Compound; Symmetry; Case; Method; Remark; Result
tetragonal Cr2Au; I4/mmm, no. 139; -; DFT (PBEsol); doubtful; "density of states within about 0.2 eV of the Fermi level 1.181 states/eV per atom; mean Fermi velocity 2.595 10⁵ m/s"
wurtzite Si0.5Ge0.5; -; -; GFN1-xTB (tight binding); -; "shear modulus (Hill average) 37.49 GPa; Young's modulus (Hill average) 96.56 GPa; energy relative to the Cm structure 27.69 meV/atom"
cubic MgAg2In; Fm-3m, no. 225; in the unit cell of MgAg2Cd; vdW-DF-C09; without LO-TO splitting; top optical phonon 232 cm-1
tetragonal ZnGa2S4 (zinc gallium sulfide); P-42m, no. 111; -; DFT (PBEsol); -; static permittivity 10